First-principles data

| formula | space group | method | first-stage gravimetric Mg uptake capacity [%] |
|---|---|---|---|
| MgNi2SbO6 | R3 | r2SCAN+rVV10 | 3.4 |